Calculations on Ba₄Mg₃Ag [P4/mmm] with r²SCAN+SOC yield a density of states within about 0.4 eV of the Fermi level of 0.917 states/eV per atom.
With r²SCAN, we obtain for the (100) surface of Fe4Co5 [I4/mmm] (8.4 Å film) a mean distance to the nearest neighbour of 2.389 Å, a distance between the film's outermost nuclei of 6.983 Å and a shortest distance between two atoms of 2.345 Å.